DFT results

compound, space group, system, method, remark, result, expt.
Al2MoO6, "P42/mnm, tetragonal", -, PBE0, -, volume 10 Å³/atom, -
Na2VO3, Pnma, -, r2SCAN+rVV10, -, computed band gap 1.4 eV, -
DyPt2In (10-13), "P63/mmc, hexagonal", -, GGA-PBEsol, -, work function 3.9 eV, -
MgZnTe2, "P-4m2, tetragonal", point defect Bi_Te, "r2SCAN+rVV10, against HSE06's band edges", -, "defect's donor level, below the conduction-band bottom 2.25 eV; defect's acceptor level, above the valence-band top 1.10 eV; defect's deepest level, from the nearer band edge 1.10 eV", -
Sr7Cu16TiO24, "Cm, monoclinic", -, r²SCAN, the magnetic order is undecided, net magnetic moment 0.0 μB/atom, -
Ni2MnGa, P4/mmm, -, r²SCAN, -, density 8.34 g/cm³; energy above competing phases 26 meV/atom; cohesive energy 4.21 eV/atom; states at Fermi level 0.31 per eV per atom, "Ni2MnGa (L21, Fm-3m): density 8.13 g/cm³ (293 K, X-ray density from cell 5.827 A, X-ray diffraction)"
Ti4BN2 (001), "Cmcm, orthorhombic", -, r²SCAN, -, surface energy 2.7 J/m2, -
Cd2Ga2O5, "R3m, rhombohedral", -, HSE, -, "least vertical distance from the electrons' band to the next, near its edge, in HSE06, up to 5 eV 2.24 eV", -
NaCuO2, C2/m, -, r²SCAN, -, bulk modulus 74 GPa, -
B1 aluminum nitride, -, point defect Ca_Al, "the study of a defect (r2SCAN, against HSE06's band edges)", -, "defect's formation energy in mid-gap, under the growth that favours it 2.07 eV", -
TmMn6Ga2Sn4, "P6/mmm, hexagonal", -, r²SCAN, -, density 7.90 g/cm³; energy above competing phases 7 meV/atom; states at Fermi level 0.60 per eV per atom, -
Ba2Y2O5, "C2/m, monoclinic", point defect N_i, r²SCAN, with one O atom pushed out of its site, binding energy of one added N atom -3.32 eV; volume that one added N atom takes up 5.7 Å³, -
Al15Sn8WO32, "P1, triclinic", -, r²SCAN, -, volume 14 Å³/atom, -
Bi4Se3, "R-3m, rhombohedral", -, r2SCAN+D4, -, volume 31 Å³/atom, -
Mg2Si5N8, "Pmn21, orthorhombic", -, r²SCAN, -, density 2.77 g/cm³; energy above competing phases 151 meV/atom; cohesive energy 5.52 eV/atom, -
Tm3Co2Si3, "Cmcm, orthorhombic", -, r²SCAN, -, volume 17 Å³/atom, -
Y3AlO6 (010), "Cmc21, orthorhombic", -, r2SCAN+rVV10, -, semilocal ionisation energy 7.22 eV; semilocal electron affinity 2.16 eV, -
L21 ScAu2In (211), -, -, r²SCAN, -, surface energy 1.1 J/m2, -
Ba3N, "P63/mcm, hexagonal", -, r2SCAN+rVV10, -, volume 45 Å³/atom, -
Ti2SiC MAX phase, -, single phosphorus impurity atom, r²SCAN, -, heat of solution of P on C's site 0.19 eV; heat of solution of P on C's site at saturation 1.75 eV; change of volume by one atom of P on C's site 10.8 Å³, -
MgSi, "P21/m, monoclinic", point defect N_i, r²SCAN, -, binding energy of one added N atom 1.33 eV; volume that one added N atom takes up 7.3 Å³; change of the cell's net moment with one N atom added 0.00 μB, -
rock-salt dysprosium monosulfide, -, -, r²SCAN, -, volume 21 Å³/atom, -
Zr4Al2S, "R-3m, rhombohedral", -, r²SCAN, -, bulk modulus 101 GPa, -
MgAuZn2, "I4/mmm, tetragonal", -, r²SCAN, -, volume 16 Å³/atom, -